{"formula": "an isolated pair of neutral B atoms", "case": "lowest electronic state found, relative to the separate atoms", "xc": "scalar-relativistic CCSD(T)", "remark": "not checked against measurements", "potential energy of interaction with the atoms 0.05 Å apart [eV]": 5359.0, "potential energy of interaction with the atoms 0.07 Å apart [eV]": 3456.7, "potential energy of interaction with the atoms 0.1 Å apart [eV]": 2109.5, "potential energy of interaction with the atoms 0.125 Å apart [eV]": 1518.4, "potential energy of interaction with the atoms 0.15 Å apart [eV]": 1141.1, "potential energy of interaction with the atoms 0.2 Å apart [eV]": 693.0}
{"formula": "gas-phase reaction PH2(NCO) → PH + HNCO", "xc": "CCSD(T)//PBE0-D3(BJ)", "remark": "not checked against measurements; the products need a change of spin", "Δ‡H at 298 K (one step) [kJ/mol]": 269.0}
{"formula": "rupture of the Si–N linkage upon OH⁻ attack on Si(OH)3–NH2 (a molecular model of silicon nitride) in aqueous media", "case": "no further explicit waters, etchant at 1 mol/L, associative path", "xc": "ωB97M-V/SMD//B3LYP-D4", "remark": "this method missed its lab check; the change with temperature is unreliable; with so few waters the separated reactants lie too high, so the etchant seems too reactive; ωB97M-V's Si-N barriers are far below those from measured etch rates", "Gibbs free energy barrier at 80 °C (largest rise from the reactants or any preceding minimum) [kJ/mol]": 86.8, "log10 of the Eyring rate constant per bond (s⁻¹) at 80 °C and 1 M etchant": 0.0}
{"formula": "a C dangling bond (backed by three Si) near the interface of SiO2 on the polar faces of 4H-SiC", "case": "0.8 Å into the 4H-SiC from interface 2, the C face, (000-1), of 4H-SiC against SiO2, total charge 0, reaction: C• + HF → C-F + H", "xc": "r²SCAN", "remark": "one path at one site in one model; only H's modes are counted; not checked against measurements", "ZPE correction to the forward barrier (H) [eV]": -0.229, "ΔZPE of the forward barrier for D [eV]": -0.162, "zero-point shift of the backward barrier, protium [eV]": 0.014, "ZPE correction to the reverse activation energy (D) [eV]": 0.010, "change in reaction energy due to zero-point energy, for hydrogen [eV]": -0.242, "change in reaction energy due to zero-point energy, deuterated [eV]": -0.171}
{"formula": "Rh(CH2CHCH2)3 on CH2CHCH2-precovered Rh(111) (3.2 CH2CHCH2/nm²)", "case": "slab area 1.57 × 10⁻¹⁴ cm² per cell", "xc": "r2SCAN+rVV10//rev-vdW-DF2", "remark": "the same calculation in rev-vdW-DF2 missed its lab check on clean surfaces; the slab's lower magnetic state isn't used", "binding energy to the surface (negative if bound) [eV]": -0.52}
{"formula": "CoSi", "sg": "P2_13", "case": "unsupported 1.31-nm-thick nanosheet with (100) faces, made, at 300 K, transport along the less conducting in-plane <100> axis, 24 atomic layers thick, two Co/Si surfaces each cut 0.87 Å above the adjacent Co/Si layer", "xc": "PBEsol + non-self-consistent spin-orbit coupling on rescaled r2SCAN geometries", "remark": "not checked against measurements; functionals differ widely on its moments", "width-normalised Sharvin conductance GSh/W [G₀/nm]": 4.03, "ballistic conductance per unit cross-sectional area [×10¹⁵ S/m²]": 0.237, "ballistic G/A as a fraction of the bulk value": 3.19, "σ/σ_bulk in the constant relaxation time approximation with τ = τ_bulk": 2.79}
{"formula": "breakdown of RuO(C6H6) already adsorbed on ruthenium (0001) into RuO* and C6H6*", "xc": "optB88-vdW//rev-vdW-DF2", "remark": "the same calculation in rev-vdW-DF2 missed its lab check", "Ea from the adsorbed reactant [eV]": 0.26}
{"formula": "polar orthorhombic (Pca21) ZrO2 with V on 12.5% of the cation sites and compensating vacancies on 3.12% of the cation sites", "case": "stress-free, one quasi-random Zr27V4O64 cell", "xc": "PBEsol", "remark": "not checked against measurements", "ε∞ (mean)": 5.76}
{"formula": "gas-phase dissociative ionization e⁻ + GaMe2Br → GaMeBr⁺ + CH3 + 2 e⁻", "xc": "B2GP-PLYP-D3(BJ)//ωB97X-D3(BJ)", "remark": "not checked against measurements", "reaction threshold energy from thermochemistry at 0 K [eV]": 9.94}
{"formula": "In2O3 in the amorphous state", "case": "O atom (bonded to 3 In at 2.06 to 2.16 Å), defect-free, melt-quenched sample 3", "xc": "r²SCAN", "remark": "such values missed their lab check; a learned potential made the glass", "¹⁷O quadrupolar coupling constant C_Q [MHz]": -5.02, "quadrupole asymmetry parameter η": 0.87}
{"formula": "Ti(NMe2)4 adsorbed on amorphous Si3N4 with 4.3 NH2 and 4.3 NH per nm²", "case": "adsorbed as the whole molecule, 0.86 per square nanometre", "xc": "HSE06-D3//r2SCAN+rVV10", "remark": "not checked against measurements; partly dissociated, with a bond stretched by over 18%; one small patch, and a learned potential made the glass; the surface is metastable, as it has a lower form; a bond of the surface opens", "ΔE_ads (negative means binding) [eV]": -1.24}
{"formula": "SiH4* dissociation to SiH3* and H* on N(CH3)2-precovered (3.7 nm⁻²), Si-terminated C54-TiSi2(111)", "case": "slab area 1.36 × 10⁻¹⁴ cm² per cell", "xc": "r2SCAN+rVV10//rev-vdW-DF2", "remark": "not checked against measurements; an adsorbed state may be short-lived; it may split as it lands", "energy of reaction with all species adsorbed separately [eV]": -0.39}
{"formula": "the aqueous cleavage of the Si-N bond of Si(OH)3-NH2 (a cluster model of silicon nitride) by HF", "case": "3 further explicit waters, etchant at 1 mol/L, associative path", "xc": "LC-ωPBE-D3(BJ)/SMD//B3LYP-D4", "remark": "this method missed its lab check; the change with temperature is unreliable; ωB97M-V's Si-N barriers are far below those from measured etch rates", "log10 of the Eyring rate constant per bond (s⁻¹) at 80 °C and 1 M etchant": 9.5}
{"formula": "4-atom rhodium nucleus on clean θ-TaN(0001) (Ta-terminated)", "case": "before reaction with the surface", "xc": "RPBE", "remark": "the same calculation in r2SCAN+rVV10 missed its lab check; a larger cell may hold a lower, longer shape", "energy of the heaped or upright form less the flat-lying form [eV]": 3.58}
{"formula": "first intermediate of aqueous Si-N bond cleavage by H2O, assisted by H2SO4, in Si(NH2)3-N(SiH3)2 (silicon nitride cluster model)", "case": "3 further explicit waters, etchant at 1 mol/L, its parts already together, associative path; at this point: adduct", "xc": "B3LYP-D4/C-PCM", "r(Si–N_leaving) [Å]": 1.730, "new Si–O bond length [Å]": 1.864, "angle θ between the newly formed bond and the bond to the leaving group (LG) [degrees]": 92}
{"formula": "breaking of the Ge-O bond in a cluster model of GeO2, Ge(OH)3-OGe(OH)3, by HF with H3O⁺ participation in the aqueous phase", "case": "reactants plus 3 explicit H2O, preformed etchant complex conc. 1 M, associative mechanism", "xc": "PBE0-D3(BJ)/SMD//B3LYP-D4", "remark": "this method missed its lab check; the change with temperature is unreliable", "per-bond log10 TST rate (rate in s⁻¹) for 1 M preassociated etchant at T = 80 °C": 6.1}
{"formula": "monoclinic HfO2", "case": "hafnium-site molybdenum, charge 0, spin 1, about C1 symmetry, nucleus: Hf with 7 O at 2.04 to 2.25 Å, 3.41 Å from the atom with the most spin", "xc": "PBEsol on HSE06 geometries", "remark": "hardly checked against measurements for such a metal; the isotropic part lacks core polarization", "¹⁷⁷Hf Fermi contact hyperfine interaction [MHz]": 9.20, "¹⁷⁷Hf anisotropic hyperfine parameter b (A∥ = a + 2b) [MHz]": 0.39}
{"formula": "(011) head-to-tail 90° domain wall in ferroelectric orthorhombic Hf0.75Zr0.25O2 (Pca21)", "case": "a twin that exchanges b and c, by the operation (a,c,b), cations ordered with one Zr in each 12-atom cell", "xc": "r²SCAN", "remark": "not checked against measurements", "DW energy [mJ/m²]": 323.4, "coherent domain-wall motion barrier per step, with O kept in its cation tetrahedron [mJ/m²]": 11.6, "polarization discontinuity across the wall, O retained in its cation tetrahedron [μC cm⁻²]": 73.8}
{"formula": "Al2Ca", "sg": "Fd-3m", "case": "nitrogen interstitial", "xc": "r²SCAN", "defect relaxation volume (192-site supercell) [Å3]": 7.1, "d_min(defect–Al) [Å]": 1.90, "Bader charge of the N defect atom [e]": -2.55}
{"formula": "the gas-phase dissociative ionization e⁻ + RuMeCl2 → RuMeCl⁺ + Cl + 2 e⁻", "xc": "r2SCAN-D4//ωB97X-D3(BJ)", "remark": "not checked against measurements", "reaction threshold energy from thermochemistry at 0 K [eV]": 11.87}
{"formula": "amorphous InGaZnO4 of low density (5.24 g/cm³)", "case": "O atom (bonded to 1 In and 2 Ga; 3.10 Å from the defect) at interstitial H (charge -1; as H on metal; nearest metals Ga at 1.6 Å, Zn at 1.8 Å, Ga at 3.0 Å, Zn at 3.2 Å and Ga at 3.3 Å)", "xc": "LAK on r2SCAN geometries", "remark": "such values missed their lab check; a learned potential made the glass; usually not the lowest form at this charge", "¹⁷O quadrupolar coupling constant C_Q [MHz]": 4.33}
{"formula": "gas-phase reaction Al(CH3CH(CH3)O)I2 → AlHI2 + CH3C(CH3)O", "xc": "rev-vdW-DF2//PBE0-D3(BJ)", "remark": "not checked against measurements", "ΔHr(T = 298 K) [kJ/mol]": 166.4}
{"formula": "otherwise H-covered Ge(001)-2×1", "case": "reaction GeH4(g) → GeH3* + H* (dissociative adsorption; GeH3 goes to the Ge atom and H to the Sn atom) at the two atoms of one dimer (bare Ge and bare Sn), 2.56 nm² cell", "xc": "transition-state theory on RPBE//r2SCAN+rVV10", "remark": "r2SCAN+rVV10 missed its lab check on barriers", "log rate (base 10, s⁻¹ per free site) with the gas at 1 Torr as the initial state, at 300 °C": -6.9, "log rate (base 10, s⁻¹ per free site) with the gas at 1 Torr as the initial state, at 400 °C": -5.4, "log rate (base 10, s⁻¹ per free site) with the gas at 1 Torr as the initial state, at 500 °C": -4.3}
{"formula": "Cu2O", "sg": "Pn-3m", "case": "oxygen-site hydrogen", "xc": "HSE06", "nearest-neighbor H-Cu distance (charge state +1) [Å]": 1.64, "magnitude of the H displacement from its lattice site for defect charge +1 [Å]": 0.00, "nearest-neighbor H-Cu distance (charge state 0) [Å]": 1.71, "magnitude of the H displacement from its lattice site for defect charge 0 [Å]": 1.26, "nearest-neighbor H-Cu distance (charge state -1) [Å]": 1.79, "magnitude of the H displacement from its lattice site for defect charge -1 [Å]": 1.48}